DFT results

formula	system	method	remark	result
cubic yttria	vacancy–Ca complex (V_O–Ca_Y), charge 0, spin 1/2, on the Y site with 6 O at a mean 2.28 Å, about C1 symmetry, nucleus: Y with 5 O at 2.22 to 2.30 Å, with the most spin	HSE	the isotropic part lacks core polarization	⁸⁹Y isotropic hyperfine coupling constant -69.0 MHz; anisotropic ⁸⁹Y hyperfine parameter b (A∥ = a + 2b) -6.50 MHz
3C-silicon carbide	Mn-for-Si substitution (Mn_Si), total magnetic moment 3 μB for q = 0 and 4 μB for q = -1	DD-r²SCAN	such barriers missed their lab check, and real ones can be far lower	Marcus barrier for conduction-band electron capture by the 0 charge state 0.19 eV; Eb (Marcus), hole capture, q = -1 1.52 eV